DFT results

crystal  functional  remark  n-type barrier height [eV]  p-type barrier height [eV]  lab value
CoSi on Si(001)  r2SCAN with HSE06 band edges  this method failed a lab check: a barrier's change on adding atoms  0.677  0.442  CoSi on Si: Schottky barrier for electrons 0.68 eV (n-type, approximate value), Schottky barrier for holes 0.38 eV (p-type)